Computed values

Q: What does HSE give for Cl substituting for S (site 3 of 4) in CuPbAsS3 (Pmn21) (1 in 12)?
A: The calculated max. energy gap near EF is 1.181 eV, the calculated occupied-unoccupied gap is 1.181 eV, the net magnetic moment of the simulation cell (spin only) is 1 μB and the maximum site-projected spin moment is 0.352 μB.
Measurements on undoped CuPbAsS3 (Pmn21) find a band gap of 1.33 eV (295 K).

Q: What does GGA-PBEsol give for a neutral vacancy on the tellurium sublattice (V_Te) (next to 4 Sc) in monoclinic SrSc2Te4 (P21/m) (supercell size: 28 atoms)?
A: The calculated max. energy gap near EF is 0.268 eV and the calculated occupied-unoccupied gap is 0.000 eV.

Q: What does HSE06+D3(BJ) give for rhombohedral SbAt3 (R-3)?
A: The calculated max. energy gap near EF is 1.926 eV and the calculated occupied-unoccupied gap is 1.926 eV.

Q: What does HSE give for In substituting for Nb in LiNbO2 (P63/mmc) (1 in 8)?
A: The calculated max. energy gap near EF is 1.375 eV and the calculated occupied-unoccupied gap is 0.116 eV.